Simulation summary

1. a-Si3N4 with an areal density of 4.3 per nm² for NH2 and 4.3 per nm² for NH, H2O adsorbed on a full inhibitor layer of octylphosphonic acid (bound by OctPO3H2 + NH2* → PC8H18O3* + NH3; 4.3 per nm²), 1.16 nm² supercell: r2SCAN+rVV10 (remark: this method missed its lab check on layers' densities and losses; one patch of a glass that a learned potential made; the slab has a lower form) molecular adsorption energy (negative if bound) -0.26 eV
2. bare TiN(100) surface, MoO2Cl2 adsorbed on a full inhibitor layer of butanethiol (bound by BuSH → C4H9S* + ½ H2; 5.6 per nm²), 1.78 nm² supercell: optB88-vdW//r2SCAN+rVV10 (remark: not checked against measurements; the reference layer relaxed to a lower form) molecular adsorption energy (negative if bound) -0.45 eV
3. wurtzite CoO(0001) with 5.7 bridging OH per nm² (a model of cobalt's native oxide), carrying the product of O-H* + RuCpEt(CO)2 → O-RuEt(CO)2* + CpH, H2 adsorbed, 1.40 nm² supercell: r2SCAN+rVV10 (remark: not checked against measurements) molecular adsorption energy (negative if bound) -0.12 eV
4. bare Rh(111), HfCl4 adsorbed on a full inhibitor layer of aniline (bound by aniline → C6H6N* + ½ H2; 3.0 per nm²), 0.99 nm² cell: optB88-vdW//r2SCAN+rVV10 (remark: not checked against measurements; its electronic state is in doubt; r2SCAN+rVV10's magnetism here may be an artefact) molecular adsorption energy (negative if bound) -1.24 eV
5. a-SiO2 (F coverage: 4.1 nm⁻²), bis(cyclopentadienyl)ruthenium adsorbed, 1.45 nm² supercell: ωB97M-V//r2SCAN+rVV10 (remark: not checked against measurements; one patch of a glass that a learned potential made; the slab has a lower form) molecular adsorption energy (negative if bound) -0.68 eV
6. bare (0001) face of ruthenium, MoO2Cl2 adsorbed on a full inhibitor layer of butanal (bound by butanal → C4H7O* + ½ H2; 3.8 per nm²), 1.57 nm² supercell: r2SCAN+rVV10 (remark: not checked against measurements) molecular adsorption energy (negative if bound) -1.52 eV
7. amorphous RuO2 film on Ru(0001) bearing 3.8 OH/nm² (model of the native oxide on Ru), MoCl5 adsorbed on a full inhibitor layer of aniline (bound by aniline + OH* → C6H6N* + H2O; 3.8 per nm²), less one molecule per cell,, 1.57 nm² supercell: r2SCAN+rVV10 (remark: not checked against measurements; one patch of a glass that a learned potential made) molecular adsorption energy (negative if bound) -1.62 eV
8. bare (111) face of copper, bis(cyclopentadienyl)dimethylhafnium adsorbed on a full inhibitor layer of pyridine (bound by pyridine → C5H4N* + ½ H2; 4.7 per nm²), 1.48 nm² supercell: r2SCAN+rVV10 (remark: not checked against measurements) molecular adsorption energy (negative if bound) -0.62 eV
9. OH-terminated amorphous HfO2 (6.7 OH nm⁻²), tetrakis(dimethylamido)hafnium adsorbed on a full inhibitor layer of butyl(dimethylamino)dimethylsilane (bound by SiMe2(nBu)(NMe2) + H* → SiC6H15* + C2H7N; 2.5 per nm²), 1.19 nm² supercell: r2SCAN+rVV10 (remark: not checked against measurements; one patch of a glass that a learned potential made) molecular adsorption energy (negative if bound) -0.74 eV
10. bare (110) face of tungsten, H2 adsorbed on a full inhibitor layer of butyl(dimethylamino)dimethylsilane (bound by SiMe2(nBu)(NMe2) → SiC8H20N* + ½ H2; 2.0 per nm²), 1.48 nm² supercell: optB88-vdW//r2SCAN+rVV10 (remark: r2SCAN+rVV10 missed its lab check on layers' densities and losses) molecular adsorption energy (negative if bound) -0.12 eV
11. amorphous WO3 with an OH density of 4.1 nm⁻², as a model of native W oxide, MoCl5 adsorbed on a full inhibitor layer of trimethoxy(propyl)silane (bound by Si(nPr)(OMe)3 + H* → SiC5H13O2* + CH4O; 2.0 per nm²), 1.46 nm² supercell: optB88-vdW//r2SCAN+rVV10 (remark: not checked against measurements; one patch of a glass that a learned potential made) molecular adsorption energy (negative if bound) -0.72 eV
12. Si0.5Ge0.5(100)-(2×1), with one H on each dimer atom, MoCl5 adsorbed, 1.22 nm² cell: rev-vdW-DF2//r2SCAN+rVV10 (remark: not checked against measurements; one random arrangement of the alloy) molecular adsorption energy (negative if bound) -0.80 eV
13. hydroxylated monoclinic ZrO2(-111), with 4.5 bridging OH per nm², HfCl4 adsorbed on a full inhibitor layer of acetic acid (bound by AcOH + OH* → C2H3O2* + H2O; 4.5 per nm²), less one molecule per cell,, 1.33 nm² cell: optB88-vdW//r2SCAN+rVV10 (remark: not checked against measurements) molecular adsorption energy (negative if bound) -2.16 eV
14. a-MoO3 with 4.1 OH/nm² (Mo native oxide model), bis(ethylcyclopentadienyl)ruthenium adsorbed on a full inhibitor layer of bis(dimethylamino)dimethylsilane (bound by SiMe2(NMe2)2 + H* → SiC4H12N* + C2H7N; 2.0 per nm²), less one molecule per cell,, 1.46 nm² supercell: HSE06-D3(BJ)//r2SCAN+rVV10 (remark: not checked against measurements; one patch of a glass that a learned potential made; the adsorbed precursor is ionized, so this holds only at about one per cell) molecular adsorption energy (negative if bound) -0.88 eV
15. hydroxylated (0001) face of hexagonal La2O3 at an areal OH density of 10.0 nm⁻², tricarbonyl(trimethylenemethane)ruthenium adsorbed on a full inhibitor layer of butanethiol (bound by BuSH + OH* → C4H9S* + H2O; 5.8 per nm²), 1.20 nm² supercell: ωB97M-V//r2SCAN+rVV10 (remark: not checked against measurements; the slab has a lower form; the surface has many forms, and lower ones may exist) molecular adsorption energy (negative if bound) -0.42 eV
16. amorphous Al2O3 with 7.2 OH/nm², functionalized by O-H* + MoOF4 → O-MoOF3* + HF, H2 adsorbed, 1.11 nm² supercell: r2SCAN+rVV10 (remark: not checked against measurements; one patch of a glass that a learned potential made; the slab has a lower form) molecular adsorption energy (negative if bound) -0.10 eV
17. bare (111) face of platinum, H2O adsorbed on a full inhibitor layer of ethanol (bound by EtOH → C2H5O* + ½ H2; 4.2 per nm²), 1.67 nm² supercell: r2SCAN+rVV10 (remark: this method missed its lab check on layers' densities and losses) molecular adsorption energy (negative if bound) -0.74 eV
18. (2×1) oxygen-covered Mo(110) surface (½ ML in threefold sites), tricarbonyl(trimethylenemethane)ruthenium adsorbed on a full inhibitor layer of (dimethylamino)trimethylsilane (bound by SiMe3(NMe2) → SiC3H9* + C2H6N*; 1.1 per nm²), 1.82 nm² supercell: optB88-vdW//r2SCAN+rVV10 (remark: not checked against measurements) molecular adsorption energy (negative if bound) -0.80 eV